Calculated properties

Q: What does HSE06 hybrid DFT give for LiPb2F5 [C2/m]?
A: The calculated bandgap energy is 5.17 eV.

Q: What does r²SCAN+rVV10 give for SrSnP [P4/nmm]?
A: The net magnetization is 0.00 μ_B/atom.

Task: estimate the HSE06 hybrid DFT result for ZnPtV2O8 [C2/m].
Answer: calculated smallest direct band-gap energy Eg,dir 3.55 eV

Task: estimate the VASP (PBEsol) result for a solid solution of 10 mol% AlSb in GaSb, Mg-doped at a level of 10^18.5 cm⁻³, after growth at 525 °C with anion share 0.2.
Answer: log10 of the free hole concentration p in cm⁻³ 19.13, log10(compensating charge concentration [cm^-3]) 13.64 and chemical-potential supersaturation -0.235 eV